Computed values

r²SCAN run on nickel iodide, nanosheet finished: calculated bandgap = 1.23 eV
PET-OMat-S (machine-learned potential) run on CeYCo₆B₄ in P6/mmm finished: B0 = 200 GPa